DFT results

Within r2SCAN+rVV10, the band of the antisymmetric Si-C stretch of CH3 bonded to Si (mixed with the rock of CH3 bonded to Si; 2 modes per cell) at the reacting site after the step SiMe3(NMe2) → SiMe3* + NMe2* on (-111)-oriented monoclinic HfO2 with a bare surface (1.3 nm² supercell) (remark: such values missed their lab check in r2SCAN+rVV10; the product may have lower forms) is found to have a harmonic wave number of the lowest-energy mode in the band of 680 1/cm and a ν̃_harm of the band's highest-wavenumber component of 689 1/cm. Within r2SCAN+rVV10, the band of the antisymmetric deformation of CH3 bonded to N (8 modes per cell) at the reacting site after the step O-Mo(NMe2)3* → O-MoH(NMe2)2* + MeN=CH2 (earlier: Mo(NMe2)4 binds at O-H and loses NMe2 as HNMe2) on (101) surface of α-cristobalite SiO2 with 4.9 Q³ silanols/nm² (1.6 nm² supercell) (remark: such values missed their lab check in r2SCAN+rVV10; the product may have lower forms) is found to have a harmonic wave number of the lowest-energy mode in the band of 1431 1/cm, a ν̃_harm of the band's highest-wavenumber component of 1501 1/cm, a vibrational wavenumber (harmonic, probing field normal to the surface) of 1481 1/cm and a harmonic wavenumber ν̃ probed by an in-plane electric field of 1460 1/cm. Within r2SCAN+rVV10, the band of the bend of GeH bonded to three Si (2 modes per cell) at the reacting site after the step SnH4(g) → SnH3* + H* (at neighbouring atoms of two dimers in one row (bare Ge and bare Ge)) on (2×1) reconstruction of clean Si(001) (2.4 nm² supercell) (remark: the product may have lower forms) is found to have a harmonic wave number of the lowest-energy mode in the band of 568 1/cm and a ν̃_harm of the band's highest-wavenumber component of 578 1/cm. Within r2SCAN+rVV10, the band of the antisymmetric C-H stretch of CH3 bonded to N (the lower in wavenumber of 2 such; 2 modes per cell) at the reacting site after the step Hf(NMe2)4 → Hf(NMe2)3* + NMe2* on bare Ge(100), with buckled dimers (p(2×2)) (1.3 nm² cell) (remark: the product may have lower forms) is found to have a harmonic wave number of the lowest-energy mode in the band of 2996 1/cm and a ν̃_harm of the band's highest-wavenumber component of 3005 1/cm. The band of the umbrella of CH3 bonded to N (mixed with the antisymmetric deformation of CH3 bonded to N; 7 modes per cell) at the reacting site after the step Ti(NMe2)4 → Ti(NMe2)3* + NMe2* on Ir(111) (clean) (1.0 nm² supercell) was studied in r2SCAN+rVV10 (remark: such values missed their lab check in r2SCAN+rVV10; the product may have lower forms), where its harmonic wave number of the lowest-energy mode in the band equals 1398 1/cm and its ν̃_harm of the band's highest-wavenumber component equals 1441 1/cm. The band of the rock of NH2 bonded to two Mo (mixed with the twist of NH2 bonded to two Mo; 2 modes per cell) at the reacting site after the step N2H4 → NH2* + NH2* (N2H4 dissociates at its N-N bond) on Mo(110) (clean) (1.1 nm² supercell) was studied in r2SCAN+rVV10 (remark: such values missed their lab check in r2SCAN+rVV10; the product may have lower forms), where its harmonic wave number of the lowest-energy mode in the band equals 607 1/cm and its ν̃_harm of the band's highest-wavenumber component equals 629 1/cm. The band of the antisymmetric deformation of CH3 bonded to N (4 modes per cell) at the reacting site after the step SiMe3(NMe2) → SiMe3* + NMe2* on Au(111) (clean) (1.2 nm² supercell) was studied in r2SCAN+rVV10 (remark: such values missed their lab check in r2SCAN+rVV10; the real surface's full reconstruction is left out; the product may have lower forms), where its harmonic wave number of the lowest-energy mode in the band equals 1420 1/cm and its ν̃_harm of the band's highest-wavenumber component equals 1473 1/cm. Within r2SCAN+rVV10, the band of the bend of CH bonded to two C and Ru (the 4th highest in wavenumber of 5 such; 2 modes per cell) at the reacting site after the step O-H* + RuCp2 → O-Ru(C5H5)* + CpH on hydroxylated α-Al2O3(0001) with a bridging OH density of 15.3 nm⁻² (1.4 nm² supercell) (remark: such values missed their lab check in r2SCAN+rVV10; the product may have lower forms) is found to have a harmonic wave number of the lowest-energy mode in the band of 867 1/cm and a ν̃_harm of the band's highest-wavenumber component of 875 1/cm. The band of the bend of OH bonded to three La (mixed with the bend of OH bonded to Hf and two La; the 2nd highest in wavenumber of 4 such; 2 modes per cell) at the reacting site before the step O-H* + O-HfCl3* → (O)2HfCl2* + HCl (earlier: HfCl4 binds at O-H and loses Cl as HCl) on hydroxylated h-La2O3(0001) (10.0 OH nm⁻²) (1.2 nm² supercell) was studied in r2SCAN+rVV10 (remark: such values missed their lab check in r2SCAN+rVV10; one of several forms of this termination), where its harmonic wave number of the lowest-energy mode in the band equals 615 1/cm and its ν̃_harm of the band's highest-wavenumber component equals 630 1/cm. Within r2SCAN+rVV10, the band of the rock of CH3 bonded to Pt (6 modes per cell) at the reacting site after the step Pt(MeCp)Me3 → C9H15Pt* + H* (Pt(MeCp)Me3 dissociates at a C-H bond of the ring's methyl) on ruthenium(0001) carrying a quarter monolayer of oxygen in hcp hollows, (2×2) (1.0 nm² supercell) (remark: such values missed their lab check in r2SCAN+rVV10; the product may have lower forms) is found to have a harmonic wave number of the lowest-energy mode in the band of 830 1/cm and a ν̃_harm of the band's highest-wavenumber component of 879 1/cm. The band of the wag of NH2 bonded to two Rh (2 modes per cell) at the reacting site after the step N2H4 → NH2* + NH2* (N2H4 dissociates at its N-N bond) on bare Rh(111) (1.0 nm² cell) was studied in r2SCAN+rVV10 (remark: such values missed their lab check in r2SCAN+rVV10; the product may have lower forms), where its harmonic wave number of the lowest-energy mode in the band equals 721 1/cm and its ν̃_harm of the band's highest-wavenumber component equals 726 1/cm. The band of the Ga-O stretch of OH bonded to Ga (3 modes per cell) at the reacting site after the step O-H* + SiMe3(NMe2) → O-SiMe3* + HNMe2 on (110) surface of GaAs with one OH group bonded to each outermost gallium and one hydrogen atom to each outermost arsenic (1.4 nm² supercell) was studied in r2SCAN+rVV10 (remark: the product may have lower forms), where its harmonic wave number of the lowest-energy mode in the band equals 610 1/cm and its ν̃_harm of the band's highest-wavenumber component equals 631 1/cm.